Crystal & Symmetry & Method & Theoretical E$_{g}$ [eV] \\
\hline
Mo4N3 & Cmmm & PBEsol & 0.00 \\
orthorhombic SrSiAsP & I2$_{1}$2$_{1}$2$_{1}$ & HISS & 2.05 \\